Calculated properties

At the the study of doping limits (r²SCAN+rVV10, against HSE06's band edges) level, Ba₂YGaTe₅ in Cmc2₁, no. 36 shows an n-type doping limit below the conduction band minimum of -0.45 eV, a p-type pinning energy relative to the VBM of 0.05 eV and a min(n-type doping limit below CBM, p-type doping limit above VBM) of -0.45 eV.
At the r²SCAN level, LiMnVO₄ in Cmcm, no. 63 shows a formation enthalpy of -2.4 eV per atom.
At the r²SCAN+rVV10 level, C₂HN₇O₆ in P2₁/c, no. 14 shows a calculated energy band gap of 3.5 eV.
At the r²SCAN+rVV10 level, kagome CoSn shows a cell volume per atom of 16 Å^3/atom.
At the r²SCAN+rVV10 level, LiTeBr₄ in Cccm, no. 66 (no spin) shows a crystallographic density Dx of 4.32 g/cc, a cohesive energy of 2.46 eV per atom and a total density of states (TDOS) at EF of 0.131 per eV per atom.
At the r²SCAN level, WSi in P2₁3, no. 198 shows a cell volume per atom of 14 Å^3/atom.
At the r²SCAN level, TiNiAs₂ in Pnma, no. 62 shows a cell volume per atom of 15 Å^3/atom.
According to r²SCAN+rVV10, InSb3Se6 in P21/m has a magnetization M of 0.0 μB/atom.
According to r²SCAN+rVV10, a (001)-oriented K2NiF4-type barium orthostannate surface has a semi-local DFT electron affinity (EA) of 0.57 eV and a semi-local DFT ionization potential (IP) of 4.08 eV.
According to r²SCAN, for its lowest face, Gd₃MgRu₂ in P4/mmm, no. 123 has a γs of 0.68 J m-2 and a Φ of 3.07 eV.
At the r²SCAN level, Ruddlesden-Popper Eu₃Ti₂O₇ shows a calculated energy band gap of 0.0 eV.
At the r²SCAN+rVV10 level, Ge₄(CO₃)Br₆·H₂O in P2₁/m, no. 11 shows a calculated energy band gap of 3.0 eV.
According to r²SCAN, BiIn₂Te₃ in Immm, no. 71 has a formation enthalpy of -0.3 eV per atom.
At the r²SCAN level, Pr4Al3Si in Pmm2 (remark: 4f moments left out) shows a magnetization M of 0.0 μB/atom.
According to r²SCAN, Zr₃AuN in Cmcm, no. 63 has a magnetization M of 0.0 μB/atom.
At the BEEF-vdW level, CaAu₆Al₄ in P-6m2, no. 187 (compare: mixture) shows a DFT formation energy E_form (BEEF-vdW) of -0.432 eV per atom, a formation energy uncertainty from the BEEF-vdW ensemble of 0.135 eV per atom, an ensemble spread of the energy of decomposition into competing phases of 21 meV atom⁻¹ and a fraction of ensemble samples in which its formation from the competing phases is energetically favourable of 12 %.
At the r²SCAN level, Cu₈NiGa₇O₁₆ in P1, no. 1 shows a crystallographic density Dx of 5.83 g/cc, an E_compound − E_competing phases of 168 meV atom⁻¹ and a cohesive energy of 4.44 eV per atom.
According to r²SCANh, Pb₁₅Tm₈ZnSb₈O₄₈ in P1, no. 1 (remark: 4f levels left out) has a calculated fundamental gap including spin–orbit effects of 3.81 eV.
According to HSE06, K₄As₂Se₅ in Cm, no. 8 has a calculated smallest valence-to-conduction band separation at the same k-point of 2.41 eV and a calculated fundamental gap including spin–orbit effects of 2.32 eV.
According to r²SCAN, Hf₅N₄ in P-3m1, no. 164 has a crystallographic density Dx of 13.61 g/cc, an E_compound − E_competing phases of 21 meV atom⁻¹, a cohesive energy of 7.39 eV per atom and a total density of states (TDOS) at EF of 0.31 per eV per atom.
According to r²SCAN, Mg₂CdZn₂S₅ in P1, no. 1 has a magnetization M of 0.0 μB/atom.
At the r²SCAN level, pyrochroite manganese(II) hydroxide in P-3m1, no. 164 shows a sliding energy barrier of 9.15 meV Å⁻² and a barrier height for layer gliding (at the higher-barrier gap where there are two) of 9.15 meV Å⁻².
According to r²SCAN+rVV10, RbPt₂Se₃ in R-3m, no. 166 has a shear modulus G of 17 GPa and a modulus of elasticity of 43 GPa.
According to r²SCAN, Nb4FeP in P4/mcc has a shear modulus G of 93 GPa and a modulus of elasticity of 240 GPa.
At the r²SCAN level, SmCoAsO in P4/nmm, no. 129 (remark: 4f moments left out; the magnetic order is undecided) shows a magnetization M of 0.1 μB/atom.
At the r²SCANh level, Mg2SiSe4 in Pnma shows a formation enthalpy of -1.1 eV per atom.
According to r²SCAN, LaPdCd in P-62m, no. 189 has a bulk modulus of 76 GPa.
At the r²SCAN level, a neutral O-site vacancy (V_O) in CaCdTi₂O₆ in R3, no. 146 shows a vacancy-induced Δμ_tot of 0.00 Bohr magnetons.
According to r²SCAN, Ti₂VPd in P4/mmm, no. 123 has a maximum on-site magnetic moment of 1.28 Bohr magnetons, a μ_0M_s of 0.00 T, a spin polarization ratio at the Fermi energy (absolute value) of 0.00 % and an energy change from FM to the most stable non-FM ordering of -17 meV per magnetic atom.
At the r²SCAN level, Ba₃CaSn₂O₆ in P-3m1, no. 164 shows a crystallographic density Dx of 5.70 g/cc, an E_compound − E_competing phases of -12 meV atom⁻¹ and a cohesive energy of 5.18 eV per atom.
At the r²SCAN level, ZrSn₄O₁₀ in P-1, no. 2 shows a formation enthalpy of -2.2 eV per atom.
According to r²SCAN+rVV10, NbV₂P in Cmcm, no. 63 has a crystallographic density Dx of 6.74 g/cc, an E_compound − E_competing phases of -31 meV atom⁻¹, a cohesive energy of 5.85 eV per atom and a total density of states (TDOS) at EF of 0.50 per eV per atom.